First-principles data

r²SCAN+SOC gives a neutral tellurium-site vacancy in a sheet of LaTe2S (32-atom cell, μi = μi(pure element)) (remark: doubtful: it includes the strain energy of another functional's geometry) an E_form of 0.43 eV. SG4 gives neutral antisite silicon on the indium sublattice in Nb4InSiC2 [P-6m2] (32-atom cell, μi = μi(pure element)) (remark: doubtful: it includes the strain energy of another functional's geometry) an E_form of 0.20 eV. HSE06 hybrid DFT predicts that a neutral phosphorus-site vacancy in CaTiP2O8 [C2/m] (36-atom cell, μi = μi(pure element)) has an E_form of 11.28 eV. SevenNet-l3i5 (machine-learned potential) predicts that a neutral tellurium-site vacancy (next to 3 Ga and 3 Ge) in InGeGaTe3 [P3m1] (24-atom cell, μi = μi(pure element)) has an E_form of 1.33 eV. r²SCAN+rVV10 gives a neutral carbon-site vacancy (site 1 of 5) in Nb2Si3C5 [P3m1] (40-atom cell, μi = μi(pure element)) an E_form of 2.40 eV. r²SCAN+D3(BJ) predicts that a neutral titanium-site vacancy in KTiS2 [R3m] (28-atom cell, μi = μi(pure element)) has an E_form of 3.08 eV. HSE06 hybrid DFT predicts that neutral antisite tellurium on the lead sublattice (site 2 of 3) in MgPb3Se2Te2 [R3m] (32-atom cell, μi = μi(pure element)) (remark: doubtful: it includes the strain energy of another functional's geometry) has an E_form of 2.09 eV. PET-MAD-S 1.6 (machine-learned potential) predicts that a neutral Pd-on-Ge antisite in Ca3PdIn3Ge2 [P31m] (27-atom cell, from the pure elements) has an E_form of -0.16 eV. r2SCAN meta-GGA predicts that a neutral germanium-site vacancy (site 6 of 10) in Ge10Si5C [Pm] (64-atom cell, μi = μi(pure element)) has an E_form of 2.25 eV. PET-OMat-S (machine-learned potential) predicts that a neutral Ca vacancy in CaPt2ZnSi [P4/nmm] (30-atom cell, from the pure elements) has an E_form of 3.17 eV. DFT (PBEsol) predicts that a neutral nickel-site vacancy in HfPtNi4 [F-43m] (24-atom cell, μi = μi(pure element)) has an E_form of 1.63 eV. r²SCAN+rVV10 predicts that a neutral magnesium-site vacancy in MgGe2I6 [P-1] (36-atom cell, μi = μi(pure element)) has an E_form of 4.21 eV. DFT (PBEsol) predicts that a neutral S-on-Se antisite in CdZn3S3Se [Cm] (32-atom cell, from the pure elements) has an E_form of -0.22 eV. MS1 predicts that a neutral scandium self-interstitial in Sc4InN3 [P6_3/mmc] (48-atom cell, μi = μi(pure element)) (remark: doubtful: it includes the strain energy of another functional's geometry) has an E_form of 3.23 eV. LAK predicts that a neutral Pd vacancy (8-fold site) in Ca3HfPd4 [P4/mmm] (32-atom cell, from the pure elements) (remark: doubtful: it includes the strain energy of another functional's geometry) has an E_form of 1.20 eV. DFT (PBEsol) predicts that a neutral Pt vacancy in Ti3Pt2NiSi3 [Imm2] (36-atom cell, from the pure elements) has an E_form of 3.21 eV. DFT-LDA predicts that a neutral zinc-site vacancy (site 2 of 3) in Zn6S5Te [C2] (36-atom cell, μi = μi(pure element)) (remark: doubtful: it includes the strain energy of another functional's geometry) has an E_form of 3.78 eV. MACE-MPA-0 (machine-learned potential) gives neutral antisite tungsten on the silicon sublattice (next to 1 Mo, 4 Nb and 5 Si) in ordered NbW0.5Mo0.5Si4 [Cmm2] (36-atom cell, μi = μi(pure element)) an E_form of 2.95 eV. vdW-DF2 gives a neutral Cd-on-Te antisite (site 3 of 6) in MgCd2Zn3Te6 [Pmm2] (24-atom cell, from the pure elements) (remark: doubtful: it includes the strain energy of another functional's geometry) an E_form of 2.42 eV. vdW-DF-cx gives neutral antisite niobium on the tellurium sublattice in Rb3NbSe3Te [R3m] (32-atom cell, μi = μi(pure element)) (remark: doubtful: it includes the strain energy of another functional's geometry) an E_form of 7.50 eV. DFT (PBEsol) predicts that neutral antisite cobalt on the bromine sublattice in H4CoO2Br2 [C2/m] (27-atom cell, μi = μi(pure element)) has an E_form of 5.07 eV. r2SCAN meta-GGA gives a neutral nitrogen-site vacancy in CaAsN [P2_1/m] (48-atom cell, μi = μi(pure element)) an E_form of 0.75 eV. HSE06 hybrid DFT gives neutral antisite magnesium on the scandium sublattice in MgY2Sc [P4mm] (32-atom cell, μi = μi(pure element)) (remark: doubtful: it includes the strain energy of another functional's geometry) an E_form of -0.02 eV. PET-OMAD-S (machine-learned potential) gives a neutral palladium-site vacancy (12-fold site) in MgPd7Sb2As2 [C2/m] (48-atom cell, μi = μi(pure element)) an E_form of 1.44 eV.